First-principles data

| Formula | Space group | Case | Method | Remark | Result |
|---|---|---|---|---|---|
| Ru2Ba4SO7 | C2/m | - | DFT (r2SCAN) | - | cell volume per atom 16 Å³/atom |
| WCs2I6 | Fm-3m | - | DFT (r2SCAN) | - | compression modulus 11 GPa |
| Pd2Pt2Ba2Sb3 | I-4m2 | - | PET-MAD-S 1.6 (machine-learned potential) | - | compression modulus 80 GPa |
| In3Al4AsBi6 | R3m | uniaxially strained by -0.8% along [0001] | DFT (PBEsol) | - | energy difference ΔE with respect to the unstrained lattice 0.402 meV per atom; applied uniaxial stress (σ > 0 for tension) -0.487 GPa |
| InAu5 | P2/m | - | r²SCAN+rVV10 | doubtful: it includes the strain energy of another functional's geometry | formation energy -0.1 eV per atom |
| InScSe2O8 | P-3m1 | - | DFT (PBEsol) | - | median optical transition energy 6.944 eV |
| Li2MgSnS4 | Pc | - | r²SCAN+rVV10 | - | formation energy -1.3 eV per atom |
| In5Gd3O12 | Ia-3d | - | PBEsol+U | - | net magnetization 1.1 μB/atom |
| Ni4PtPdMn4 | P4/m | - | DFT (LDA) | - | net magnetization 1.6 μB/atom |
| GaCoSrO6 | P-31c | - | DFT (PBEsol) | - | maximum local spin moment 1.344 μB; relative energy vs. P312 ordering -0.143 meV per atom |
| Ir3NbV2 | P4/mmm | - | DFT (PBEsol) | without LO-TO splitting | maximum zone-center phonon frequency (no LO-TO splitting) 297 1/cm |
| ordered Cd0.25Hg0.75Se | R3m | - | vdW-DF2 | - | single-crystal elastic constant C44 8.86 GPa; isotropic Poisson ratio (VRH) 0.364; longitudinal sound speed in the polycrystalline material 2.745 km/s; isotropic aggregate V_S 1.268 km/s; Θ_D (elastic) 131.7 K |